According to r2SCAN, Sr2HfZrP4 in Imma has a density of 5.208 g/cm³, a mean distance to the nearest neighbour of 2.738 Å, a lattice constant a of 7.886 Å, a lattice constant b of 11.35 Å and a lattice constant c of 8.106 Å. According to MACE-MPA-0 (machine-learned potential), MnGa2Al6 in P-62m has a volume of 15.4 Å³ per atom. According to SevenNet-l3i5 (machine-learned potential), LaAu6Si2 in P4/mmm has a volume of 19.4 Å³ per atom. At the SevenNet-0 (machine-learned potential) level, MgRhF6 in P-3 shows a volume of 13.8 Å³ per atom. At the evGW0@PBEsol level, Cs2InBiBr6 in Fm-3m (+2% biaxial strain in the (001) plane, other dimensions held) shows a calculated band gap of 1.99 eV. At the PET-MAD-S 1.6 (machine-learned potential) level, Au5Li4 in I4/mmm shows a lowest optical phonon at the zone centre (negative if imaginary) of 35.83 cm⁻¹. According to PBEsol, Ga5P3Se3 in Pmm2 has a volume of 22.0 Å³ per atom. At the r2SCAN level, SrLa2Nb2O9 in I4/mmm shows a formation energy of -3.41 eV per atom.